SrCaBi4O8 (Cm), +2.4% biaxial strain in the (100) plane / r2SCAN+D3(BJ) (remark: without LO-TO splitting) / maximum zone-center phonon frequency (no LO-TO splitting) 688 cm⁻¹
LaBiV2O8 (I-4m2) / PBEsol / lattice thermal conductivity at room temperature, averaged over x, y and z 2.541 W m⁻¹ K⁻¹ / κ_lat ⊥ c at room temperature 2.129 W m⁻¹ K⁻¹ / lattice thermal conductivity parallel to c (300 K) 3.364 W m⁻¹ K⁻¹ / orientation-averaged phonon thermal conductivity at room temperature for isotopically pure material 2.542 W m⁻¹ K⁻¹
AuMo (Cmme), same cell size and shape as NbAu / LDA / average vF 4.701 10⁵ m/s
BaSr5Si2O10 (Fmm2), -2.4% biaxial strain in the (001) plane / evGW@r2SCAN / theoretical smallest valence-to-conduction band gap at the same k-point 6.165 eV
CoMoNb2 (P4/mmm), +1.2% [001] uniaxial strain / r2SCAN / unit-cell edge length a 3.186 Å / c 6.226 Å / crystallographic density Dx 8.953 g/cm^3 / average nearest-neighbor distance 2.731 Å / distance from molybdenum to the closest atom in its first coordination shell 2.752 Å / longest Mo–X distance (X = first-shell neighbor) 3.186 Å
Cd3Mg3S2Se4 (P3m1) / PBEsol / K0 52 GPa
zinc-blende beryllium sulfide, (111) biaxial strain, ε = -2% / DD-r2SCANH / theoretical smallest valence-to-conduction band gap at the same k-point 7.042 eV
Zn3MoN4 (Pmn21), -2% biaxial strain in the (001) plane / PBEsol / energy difference ΔE with respect to the unstrained lattice 8.569 meV/atom / mean in-plane normal stress in the tension-positive convention -5.832 GPa